Computed values

interstitial O in amorphous In-Ga-Zn oxide (In:Ga:Zn = 1:1:2), at a site where it rests at charge 0 as a peroxide ion, with O bonded to Ga at 1.89 Å, Ga at 1.97 Å, and O bonded to Zn at 2.10 Å, In at 2.14 Å; HSE (remark: a learned potential made the glass; not checked against measurements, and a related check on crystals missed; a single hole may be bound too weakly; one site in one model; includes a lasting rearrangement of the glass; a lower form of another sort isn't counted); (-1/-2) CTL below the CBM 1.76 eV; (-1/-2) CTL above the VBM 0.81 eV
α-cristobalite SiO2(101) with 2.4 OSiMe3 and 2.4 OH per nm², C atom (in a molecule with no bond to the surface; bonded to 2 H and 2 C; one of 2 alike) of intact adsorbed butanal, coverage 0.61 per nm²; r2SCAN on r2SCAN+rVV10 geometries (remark: one of several forms of this termination; at best metastable, as a reacted form is lower); net Bader charge of the carbon atom in the ground state 0.03 e; final-state Bader charge of C, including the core-hole charge -1.07 e; extra electrons in the adsorbate's Bader volumes with the core hole relative to the ground state (overestimate of charge transfer) 0.08; difference between the highest and lowest initial-state C 1s shifts of like atoms 0.14 eV
O/ScSi(010) (Sc-terminated surface), with c < a < b, 1.7 oxygen atoms per square nanometre, most stable binding site; rev-vdW-DF2; lowest of the three O normal-mode frequencies in a rigid host 180 cm^-1; median of the three oxygen vibration frequencies in the rigid-lattice approximation 421 cm^-1; largest of the three oxygen vibration frequencies in the rigid-lattice approximation 492 cm^-1
excess oxygen atom in a-W39Si23N38, averaged over supercells, no ZPE correction; RPBE on rescaled r2SCAN geometries (remark: not checked against measurements; a most stable site has a host atom moved to another place, and a lower one may have been missed; a site's energy may be too low, if the glass itself settled; a cell of the glass isn't fully settled; a learned potential made the glass); solution energy per atom at the energetically most favourable site, relative to spin-triplet O2(g) -3.31 eV
interstitial H atom in the vicinity of the a-La2O3/a-HfO2 interface, in a-HfO2 2.6 Å from interface 1, bound to 1 O at charge +1, to 1 Hf + 2 La at charge -1, Fermi energy at the a-La2O3 valence-band edge, against the isolated H2 molecule; r²SCAN (remark: one site in one model; its depth differs with its charge; not checked against measurements); formation energy (q = -1) 2.51 eV
SiC (F-43m), under a constant hydrostatic pressure of 8 GPa, in tension along [100], other stresses relaxed, stress and strain counted from the hydrostatic state; r²SCAN; lateral strain ε_lat parallel to [010] at 30% axial extension -2.7 %; lateral strain ε_lat parallel to [010] at 32.5% axial extension -2.4 %; lateral strain ε_lat parallel to [010] at 35% axial extension -2.7 %; lateral strain ε_lat parallel to [010] at 37.5% axial extension -2.9 %; lateral strain ε_lat parallel to [010] at 40% axial extension -3.6 %
gaseous Si(OH)2(OEt)2, name: diethoxydihydroxysilane; binary-encounter-Bethe (BEB) theory on G0W0 levels//ωB97X-D3(BJ) (remark: this method missed its lab check); peak total electron-impact ionisation cross-section 21.5 Å²
GaAl3P4 (P-43m), Ni on Ga's site, an ordered alloy; DD-RSH-CAM (remark: this method missed its lab check on levels); free-to-bound emission linewidth at 300 K (electron capture in charge state 0) 0.25 eV
CF2C(OH)CHC(CF3)OH(ads) → CF3C(O)CHC(CF2)OH(ads) + H(ads) on Al/Cu-terminated η2-CuAl(001) in the b < c < a axis setting; r2SCAN+rVV10//rev-vdW-DF2 (remark: not checked against measurements); ΔE_rxn (species adsorbed separately) -0.49 eV
the reaction Si2Cl6* → 2 SiCl3* on Si-terminated tetragonal MoSi2(112) precovered with 3.2 PF3 per nm², 1.24 nm² cell; harmonic transition-state theory on optB88-vdW//rev-vdW-DF2 (remark: the same calculation in rev-vdW-DF2 missed its lab check on clean surfaces' barriers; a lower path may have been missed; only an estimate, as no saddle converged; may be too fast, as any rise to the separated fragments isn't counted); log10 of the reactive sticking coefficient at 300 °C, neglecting site blocking by the layer -2.0
amorphous gallium zinc oxide with an atomic Ga:Zn ratio of 1:2, Zn atom (bonded to 4 O; 3.62 Å from the defect) at interstitial H (charge -1; as a hydroxyl; nearest metals Ga at 2.4 Å, Zn at 2.4 Å, Zn at 2.5 Å, Zn at 2.6 Å and Zn at 2.7 Å); r²SCAN (remark: not checked against measurements; a learned potential made the glass; metals trap two of the electrons, and in HSE06 such forms are almost never as stable as charge +1; without the cell's charged background, about 0.2 eV higher per unit of positive charge; with the core hole its sign may differ); initial-state Zn 1s core-level binding energy shift relative to the Zn average in the defect-free film -0.14 eV; initial-state Zn 1s core-level shift (CLS) from the same atom's binding energy in the pristine structure -0.04 eV
amorphous In-Ga-Zn-O (In:Ga:Zn = 10:1:1), O atom (bonded to 3 In and 1 Zn at 2.09 to 2.33 Å), pristine structure from quench run 5; r2SCAN with semicore states (remark: such values missed their lab check; a learned potential made the glass); ¹⁷O QCC (C_Q) -4.43 MHz
gas-phase protolysis Ru(acac)2(CO)2 + CH3CH(CH3)OH → Ru(CH3CH(CH3)O)(acac)(CO)2 + Hacac, Hacac: acetylacetone (enol), acac: acetylacetonate; PW6B95-D3(BJ)//ωB97X-D3(BJ) (remark: the same calculation in ωB97M-V missed its lab check on transition metals' reaction enthalpies); ΔH_r(T = 298 K) 132.7 kJ/mol
AlAs (No. 216), vacant Al site at the Al-core 30° Shockley partial dislocation, Burgers vector 1/6⟨112⟩, line along ⟨110⟩, glide plane (111), core structure: glide set, with its core atoms paired along the line, one defect per 16.1 Å of line; r²SCAN (remark: this method missed its lab check in Si; the core shifts or is rebuilt, so it depends on the defects' spacing; includes the potential of a charged line, which depends on the cell); defect–dislocation binding energy at E_F = E_V + 0.69 eV, positive for attraction 3.14 eV; defect–dislocation binding energy at E_F = E_V + 1.4 eV, positive for attraction 1.56 eV
sapphire (Al2O3), carbon–zirconium defect pair (C_O–Zr_Al), charge-state-specific ground-state geometry; r²SCAN (remark: not checked against measurements); relaxation volume in charge state -1 with the Fermi level at the valence band maximum 17.7 Å³; relaxation volume at charge -1, Fermi level at the bottom of the conduction band 9.7 Å³; dE_f/dε_∥ ((001) biaxial strain, tension positive, charge state -1, E_F = E_VBM) -580 meV/%; strain derivative of the defect formation energy for uniaxial stress along [100] (tensile strain positive), charge state -1, E_F at the VBM, minimum over defect orientations -214 meV/%; maximum strain derivative of the defect formation energy over orientations, uniaxial tension along [100], charge state -1, Fermi level at the VBM -195 meV/%
rutile O2Sn, gold atom occupying a tin lattice site (Au_Sn), charge-state-specific ground-state geometry; HSE (remark: the spin is unsure; not checked against measurements); relaxation volume in charge state -1 with the Fermi level at the valence band maximum 5.3 Å³; relaxation volume at charge -1, Fermi level at the bottom of the conduction band -3.5 Å³
amorphous InGaZnO4 generated with a cooling rate of 3 K/ps, O atom (bonded to 3 In and 1 Ga; 3.30 Å from the defect) at an O vacancy holding one H (charge +1; as H on metal; the missing O was bonded to 1 In, 1 Ga and 1 Zn; nearest metals Zn at 1.8 Å, In at 2.0 Å, Ga at 2.5 Å, Ga at 3.3 Å and In at 3.7 Å); r²SCAN (remark: such values missed their lab check; a learned potential made the glass); ¹⁷O QCC (C_Q) 3.35 MHz; quadrupolar asymmetry 0.69
BAs (space group F-43m) doped with 5.7×10²⁰ cm⁻³ Sn occupying 1.56% of the B sublattice, host at its undoped r2SCAN lattice constants, with an ordered array of neutral impurities; r²SCAN (remark: not checked against measurements); change in the Fermi level's height above the CBM on including SOC (rigid bands of the undoped host filled with as many electrons) -0.001 eV
a shorted capacitor of wurtzite Al0.67Sc0.33N (0001) between Ti-ended TiN(111) electrodes, 8 cation planes thick, ordered alloy with zigzag chains of the rarer cation, rock-salt TiN strained to fit the film, single domain, with Y in place of all the outermost cations at its top interface, polarized toward the top interface; TASK on r2SCAN+rVV10 geometries (remark: not checked against measurements; the electrode is strained by up to 5.6%; an interface reacted); E_z in the film (+z along the out-of-plane polarization) 1.8 MV/cm
c-BN, beryllium–hydrogen defect pair (Be_B–H_i), charge-state-specific ground-state geometry; HSE (remark: not checked against measurements); lowest principal elastic dipole moment at charge 0 (positive sign: defect expands the lattice) 7.7 eV; intermediate principal elastic dipole component, charge 0 (sign convention: positive = expansive) 13.1 eV; maximum eigenvalue of the elastic dipole tensor P_ij for q = 0 (positive = expansive) 17.6 eV
Ta(CH3)(NH)Cl(ads) → Ta(CH3)(NH)(ads) + Cl(ads) on ε-TaN(10-11) (N termination); harmonic transition-state theory on rev-vdW-DF2 (remark: this method missed its lab check on barriers; an earlier saddle may be higher); base-10 logarithm of the forward reaction rate constant in s⁻¹ at 200 °C 4.0; base-10 logarithm of the forward reaction rate constant in s⁻¹ at 300 °C 5.7; base-10 logarithm of the forward reaction rate constant in s⁻¹ at 400 °C 6.8; lg(k_rev/s⁻¹) at 300 °C, site-normalised, unit coverages 7.2
beta-N4Si3, carbon–hafnium defect pair (C_Si–Hf_Si), charge -1, spin 1/2, about Cs symmetry, nucleus: C with 3 N at 1.38 to 1.46 Å, part of the defect and with the most spin; HSE; ¹³C hyperfine tensor eigenvalue with the smallest absolute value 65.8 MHz; ¹³C hyperfine tensor eigenvalue with the second-largest absolute value 67.3 MHz; largest-magnitude principal component of the carbon-13 HFC tensor 289 MHz; core-polarization contribution to the ¹³C isotropic hyperfine coupling constant -89.1 MHz
amorphous In-Ga oxide (In:Ga = 3:1), O atom (bonded to 4 In; 2.88 Å from the defect) at interstitial H (charge -1; as a hydroxyl; nearest metals In at 2.6 Å, In at 2.6 Å, In at 2.7 Å, In at 2.7 Å and In at 3.1 Å); HSE06 on r2SCAN geometries (remark: such values missed their lab check; a learned potential made the glass; metals trap two of the electrons, and in HSE06 such forms are almost never as stable as charge +1; includes a lasting rearrangement of the glass); ¹⁷O QCC (C_Q) 4.17 MHz
HfO2(-111) (monoclinic, hydroxylated, 2.3 terminal OH nm⁻² + 2.3 bridging OH nm⁻²), surface Hf atom (bonded to 6 O, and to Cl of the adsorbate; 1.6 Å below the adsorbate-free surface's top heavy atom; one of 2 alike) beside intact adsorbed NbCl5, adsorbate coverage of 0.76 per nm²; HSE06 ΔSCF on r2SCAN+rVV10 geometries (remark: its lab check passed, but had no case like this; its calibration, in a metal, may not carry over; a bond of the surface opens; less sure for a transition metal in a compound); BE(Hf 4f7/2) relative to E_vac of the surface prior to adsorption (single-line experimental calibration) 21.52 eV
O2 adsorbed on bare InAs(110), coverage 0.64 per nm², intact; RPBE-D3//r2SCAN+rVV10 (remark: the same calculation in r2SCAN+rVV10 missed its lab check; a bond of the surface opens); E_ad (negative values indicate attraction to the surface) -0.66 eV
AlH(CH3)2* → Al(CH3)2* + H* on Al/Ni-terminated NiAl(110) with 1.2 iPr-dad per nm², 1.64 nm² cell, iPr-dad: 1,4-diisopropyl-1,4-diazabutadiene; RPBE//rev-vdW-DF2 (remark: the clean surface's cell may differ in width); difference in gas-referenced transition-state energy between the covered and clean surfaces (covered − clean) 0.37 eV
free-standing Hf0.5Zr0.5O2 slab (parent phase: polar orthorhombic Pca21, orientation: (100), cation layers: 6), polar along c, Hf and Zr alternating plane by plane, 1×2 supercell, clean, 1 Ca replacing Hf and 1 missing O per 51 Å² cell, dopants placed in the surface cation layer of the face that had the lower vacuum level prior to doping; LDA on r2SCAN+rVV10 geometries (remark: the same calculation in r2SCAN+rVV10 missed its lab check; the doped film is only metastable with the dopants in the middle; includes a rearrangement of a face with the dopants in the middle); energy change on moving Ca from the film's middle to the site, negative if favorable -1.532 eV per Ca
reaction ZrCp2Cl2* + SiI3* → ZrCp2Cl* + SiClI3* on Si-terminated ZrSi2(021) (axes c < a < b); harmonic transition-state theory on optB88-vdW//rev-vdW-DF2 (remark: the same calculation in rev-vdW-DF2 missed its lab check on barriers; close to its periodic image, so may depend on the cell's size; only an estimate, as no saddle converged); log10(k_f/s⁻¹) at 200 °C, per site at unit coverages 0.4; log10(k_f/s⁻¹) at 300 °C, per site at unit coverages 2.8; log10(k_f/s⁻¹) at 400 °C, per site at unit coverages 4.5; lg(k_rev/s⁻¹) at 300 °C, site-normalised, unit coverages 13.1
an intermediate of the gas-phase ligand exchange NbHF4 + BH3 → NbH2F3 + BH2F, singlet, with both the old and the new bonds; PBE0-D3(BJ)//ωB97X-D3(BJ) (remark: not checked against measurements); enthalpy minus the summed enthalpies of the isolated reactants, all at 298 K -76.7 kJ/mol
Sb-substituted In2O3 (Ia-3, 1.56% of In atoms replaced, dopant density 4.8×10²⁰ cm⁻³), dopants: neutral and periodic, site neighbors: 6 O, lattice: undoped r2SCAN, SOC: off; TASK on r2SCAN geometries (remark: the same calculation in HSE06 missed its lab check); electron optical mass 0.382 m₀; bare free-carrier plasmon energy 1.86 eV
Al(CH3)2Cl(ads) → Al(CH3)2(ads) + Cl(ads) on θ-CuAl2(001) (Al termination, I precoverage 6.8 nm⁻²), periodic surface cell of 1.46 square nanometres; RPBE//rev-vdW-DF2 (remark: the saddle has no imaginary mode on a rigid slab; the surface itself rearranges); forward barrier E_a,fwd, referenced to the adsorbed reactant 1.41 eV
aqueous H3PO4 attack on the In-O bond joining In(OH)2(H2O) and OZn(OH)(H2O)2 in a cluster model of an In/Ga/Zn/Sn oxide like IGZO or ITO, 3 additional explicit waters, etchant concentration 1 mol/L, via initial coordination of the entering group to the metal; ωB97M-V/C-PCM//B3LYP-D4 (remark: this method missed its lab check; the change with temperature is unreliable; the metal has fewer neighbors than in many solids, so may react far more easily than its film; the metal may hold too few waters; ωB97M-V's barriers on metals are below measured ones; forms with a further bridge, which can be much lower, were left out); log10 of the Eyring rate constant per bond (s⁻¹) at 80 °C and 1 M etchant 6.0; log10 of the Eyring rate constant per bond (s⁻¹) at 160 °C and 1 M etchant 7.0